Calculated properties

single Mn atom adsorbed at the B step edge (triangular microfacet) of Al(111)
functional: DFT (PBEsol)
remark: the adatom is metastable, as it's lower once it enters or rearranges the surface
energy change on moving from the terrace to the foot of the step: -1.070 eV

Si0.5Ge0.5(100)(2×1) with two H per dimer (one on each atom), etch step (*Ge)2(*SiH)Ge• + CH2F2(g) → (*Ge)2(*SiH)GeF + CH2F(g) (the dangling bond taking F from CH2F2), 1.22 nm² surface cell
functional: rev-vdW-DF2//r2SCAN+rVV10
remark: r2SCAN+rVV10 missed its lab check on barriers; one random arrangement of the alloy; semilocal DFT tends to lower or remove radicals' barriers
forward barrier from the adsorbed state: 1.05 eV
E(TS) − E(separated reactants): 0.86 eV
reverse activation energy relative to the adsorbed products: 0.63 eV
overall activation energy (maximum energy rise from any state to any later state, desorption included): 1.05 eV